{"formula": "hexagonal HoH3O3", "case": "(0001) facet, 3.5 Å thick layer", "xc": "GGA-PBEsol", "maximum spin magnetic moment on a single atom [Bohr magnetons]": 3.885}
{"formula": "HfNbCoSi2", "sg": "C2/m", "case": "zinc-for-silicon substitution (next to 3 Co, 4 Hf, 1 Nb and 1 Si), 1 out of 12", "xc": "r²SCAN", "substitution energy E_sub [eV]": 1.9}
{"formula": "MgRuCoSi", "sg": "F-43m", "case": "neutral cobalt-on-ruthenium antisite, 32-atom cell, chemical potentials of the pure elements", "xc": "PET-OMat-S (machine-learned potential)", "formation energy E_f [eV]": 0.0}
{"formula": "Zr2VTe6", "sg": "C2/m", "case": "2D sheet, number of layers: 1", "xc": "rVV10", "N(E) within ~0.2 eV of EF [states/eV per atom]": 0.597, "spin polarisation of the electronic states near the Fermi level [%]": 67.16, "maximum spin magnetic moment on a single atom [Bohr magnetons]": 1.617}